Simulation summary

RPBE on r2SCAN geometries predicts that a single interstitial P atom in a-Ti37Al27C36 (starting positions at the largest voids, after relaxation, mean over sites) (remark: not checked against measurements; a learned potential made the glass; an estimate, as the glass settled further at some sites) has a dissolution energy relative to bulk P of -0.37 eV.
PBEsol on r2SCAN geometries gives an indium-on-tantalum substitution in cubic TaC (Fm-3m, cubic) (remark: not checked against measurements) a solution energy of In relative to bulk In and bulk Ta of 5.29 eV.